First-principles data

Slack's formula on r²SCAN's elastic constants gives NaTaN2 (space group R-3m) a lattice thermal conductivity at 300 K by Slack's formula of 41.3 W/(m K).